RbAg2Cl3 [Immm]
functional: r2SCAN + spin-orbit coupling
valence-band spin-splitting energy: 0.00 meV
α (VB spin splitting): 0.00 eV Å
CB spin splitting: 0.00 meV
spin-splitting coefficient α for conduction electrons: 0.00 eV Å

CsK2AgO [P4/mmm]
functional: r2SCAN + spin-orbit coupling
valence-band spin-splitting energy: 0.00 meV
α (VB spin splitting): 0.00 eV Å
CB spin splitting: 0.00 meV
spin-splitting coefficient α for conduction electrons: 0.00 eV Å

Sr2VN3 [Cmcm]
functional: r2SCAN + spin-orbit coupling
valence-band spin-splitting energy: 0.00 meV
α (VB spin splitting): 0.00 eV Å
CB spin splitting: 0.00 meV
spin-splitting coefficient α for conduction electrons: 0.00 eV Å

K3SeBrF6 [P4/mbm]
functional: r2SCAN + spin-orbit coupling
valence-band spin-splitting energy: 0.00 meV
α (VB spin splitting): 0.00 eV Å
CB spin splitting: 0.00 meV
spin-splitting coefficient α for conduction electrons: 0.00 eV Å

CuIn3P2Te2 [P-4m2]
functional: r2SCAN + spin-orbit coupling
valence-band spin-splitting energy: 1 meV
α (VB spin splitting): 0.20 eV Å
CB spin splitting: 0.00 meV

C14H14O3S [P-1]
functional: r2SCAN + spin-orbit coupling
valence-band spin-splitting energy: 0.00 meV
α (VB spin splitting): 0.00 eV Å
CB spin splitting: 0.00 meV
spin-splitting coefficient α for conduction electrons: 0.00 eV Å

Ag2Al2Se3S [C2]
functional: r2SCAN + spin-orbit coupling
valence-band spin-splitting energy: 25 meV
α (VB spin splitting): 0.27 eV Å
CB spin splitting: 0.00 meV

Cs6H3ClF2 [C2/m]
functional: r2SCAN + spin-orbit coupling
valence-band spin-splitting energy: 0.00 meV
α (VB spin splitting): 0.00 eV Å
CB spin splitting: 0.00 meV
spin-splitting coefficient α for conduction electrons: 0.00 eV Å

LiYMo2O8 [I-4]
functional: r2SCAN + spin-orbit coupling
valence-band spin-splitting energy: 0.00 meV
CB spin splitting: 0.00 meV

TlAlOS [Pca2_1]
functional: r2SCAN + spin-orbit coupling
valence-band spin-splitting energy: 0.00 meV
CB spin splitting: 59 meV

KTl3(SeO3)2 [P-3m1]
functional: r2SCAN + spin-orbit coupling
valence-band spin-splitting energy: 0.00 meV
α (VB spin splitting): 0.00 eV Å
CB spin splitting: 0.00 meV
spin-splitting coefficient α for conduction electrons: 0.00 eV Å

NaPH [P1]
functional: r2SCAN + spin-orbit coupling
valence-band spin-splitting energy: 3 meV
CB spin splitting: 3 meV

Ti9SnO20 [C2/m]
functional: r2SCAN + spin-orbit coupling
valence-band spin-splitting energy: 0.00 meV
α (VB spin splitting): 0.00 eV Å
CB spin splitting: 0.00 meV
spin-splitting coefficient α for conduction electrons: 0.00 eV Å

K2UHfN4 [P2/m]
functional: r2SCAN + spin-orbit coupling
valence-band spin-splitting energy: 0.00 meV
α (VB spin splitting): 0.00 eV Å
CB spin splitting: 0.00 meV
spin-splitting coefficient α for conduction electrons: 0.00 eV Å

CsKSn2Sb2 [P3m1]
functional: r2SCAN + spin-orbit coupling
valence-band spin-splitting energy: 120 meV
CB spin splitting: 27 meV
spin-splitting coefficient α for conduction electrons: 0.92 eV Å

tetrapotassium orthosilicate [P2_1/c]
functional: r2SCAN + spin-orbit coupling
valence-band spin-splitting energy: 0.00 meV
α (VB spin splitting): 0.00 eV Å
CB spin splitting: 0.00 meV
spin-splitting coefficient α for conduction electrons: 0.00 eV Å

CaZn2F6 [C2/m]
functional: r2SCAN + spin-orbit coupling
valence-band spin-splitting energy: 0.00 meV
α (VB spin splitting): 0.00 eV Å
CB spin splitting: 0.00 meV
spin-splitting coefficient α for conduction electrons: 0.00 eV Å

Mg4Te3Se [P-4m2]
functional: r2SCAN + spin-orbit coupling
valence-band spin-splitting energy: 0.00 meV
CB spin splitting: 0.00 meV

Na4BaO3 [Cc]
functional: r2SCAN + spin-orbit coupling
valence-band spin-splitting energy: 6 meV
CB spin splitting: 0.00 meV

La2HfO5 [Pnma]
functional: r2SCAN + spin-orbit coupling
valence-band spin-splitting energy: 0.00 meV
α (VB spin splitting): 0.00 eV Å
CB spin splitting: 0.00 meV
spin-splitting coefficient α for conduction electrons: 0.00 eV Å

orthorhombic lead(II) chromate
functional: r2SCAN + spin-orbit coupling
valence-band spin-splitting energy: 0.00 meV
α (VB spin splitting): 0.00 eV Å
CB spin splitting: 0.00 meV
spin-splitting coefficient α for conduction electrons: 0.00 eV Å

KMoO3F [P2_1/m]
functional: r2SCAN + spin-orbit coupling
valence-band spin-splitting energy: 0.00 meV
α (VB spin splitting): 0.00 eV Å
CB spin splitting: 0.00 meV
spin-splitting coefficient α for conduction electrons: 0.00 eV Å

SrGa2(SeO3)4 [P-1]
functional: r2SCAN + spin-orbit coupling
valence-band spin-splitting energy: 0.00 meV
α (VB spin splitting): 0.00 eV Å
CB spin splitting: 0.00 meV
spin-splitting coefficient α for conduction electrons: 0.00 eV Å

Fr2Se3 [Cmc2_1]
functional: r2SCAN + spin-orbit coupling
valence-band spin-splitting energy: 29 meV
CB spin splitting: 11 meV
spin-splitting coefficient α for conduction electrons: 0.11 eV Å